DFT results

r2SCAN predicts that the (010) surface of LiAg3Pd2H4 (Amm2) (4.6 Å film) (remark: doubtful: it includes the strain energy of another functional's geometry) has a surface energy of 0.65 J/m^2.